Computed values

* stack of SiO2 on Si3N4, interface #2: TASK (remark: one small model of the interface; the same calculation in HSE06 missed its lab check) E_V(a-Si3N4) − E_V(a-SiO2) 2.29 eV, conduction band edge offset between amorphous Si3N4 and amorphous SiO2 (positive when the Si3N4 edge is lower) 1.70 eV
* monolayer H-MoTe2 on a polar monolayer of α-In2Se3, 2×2 on √3×√3 cells, rotated by 30°, the polar layer strained to fit, the polar layer's dipole towards H-MoTe2, which lies on its fourfold side: rev-vdW-DF2 with spin-orbit coupling (remark: not checked against measurements) valence band offset (H-MoTe2's edge minus the polar layer's) 0.249 eV, valence band edge of H-MoTe2 relative to the vacuum below the polar layer -6.198 eV